Simulation summary

* Ga vacancy near the interface of Si3N4 on the polar faces of Al0.25Ga0.75N, 3.2 Å into the Al0.25Ga0.75N from interface 1, the metal face, (0001), of Al0.25Ga0.75N against Si3N4, at a site bonded to 4 N: HISS (remark: one site in one model; shallow levels aren't counted; the defect moves or rebonds away from this site; a broken-symmetry spin state) thermodynamically stable charge state for E_F at the Al0.25Ga0.75N valence band maximum 4 e, stable charge state for the Fermi level at the Al0.25Ga0.75N conduction band minimum -3 e
* BaTiO3-based perovskite alloy with 4 Sr on the Ba sublattice and 4 Hf on the Ti sublattice per 8 formula units, one quasi-random cell, stress-free, space group P1, pseudocubic axes a ≤ b ≤ c: GGA-PBEsol (remark: not checked against measurements) a-axis lattice constant 4.025 Å, b-axis lattice constant 4.042 Å, unit-cell edge length c 4.044 Å, volume per formula unit 65.80 Å³, ⟨B–X–B⟩ angle (B = octahedral cation, X = bridging anion) 168.1 °, maximum absolute deviation of the lattice angles α, β, γ from 90° 0.1 °